Simulation summary

Compound, Symmetry, System, Method, Remark, Result
AgNi2IO6, R3, +2% biaxial strain in the (0001) plane, PBEsol, not the ground state, "largest atomic spin magnetic moment 1.539 Bohr magnetons; strain energy 6.844 meV per atom; average in-plane normal stress (+ tensile, − compressive) 4.765 GPa"
Ru4Co4Si3Ge, Pm, -, r²SCAN, -, cell volume per atom 12 Å³/atom
Sr3GeH2, Cmcm, -, PBEsol+D3(BJ), doubtful: it includes the strain energy of another functional's geometry, formation enthalpy -0.6 eV per atom
cubic Sr2AlNbO6, No. 225, +2.25% biaxial strain in the (111) plane, HISS, doubtful: the result may have an error that comes from the set-up or the analysis, hole effective mass (harmonic mean over directions) 1.170 m_e
rhombohedral HfSnPtSe6, No. 146, at 4 GPa, rev-vdW-DF2, -, cell volume per atom 22 Å³/atom
Co6GaAl5, Cmmm, -, SevenNet-0 (machine-learned potential), -, cell volume per atom 12 Å³/atom
RuIr2Co, Pmmm, spins 120° spiral, PBEsol, doubtful, net magnetization 0.0 μB/atom
monoclinic Mn3Pd4, No. 12, -, LDA, not the ground state, net magnetization 1.9 μB/atom
tetragonal Ag6CdIn, No. 123, -, PBEsol, -, lowest zone-centre optic mode frequency (negative when imaginary) 73.03 1/cm
rhombohedral Zn3Hg2STe4, No. 160, -, r²SCAN, -, cell volume per atom 29 Å³/atom
cubic TlHgF3, No. 221, -, WC, doubtful, hole effective mass (harmonic mean over directions) 0.841 m_e
Fe6Co2PdNi, P4mm, -, HSE06, -, net magnetization 2.3 μB/atom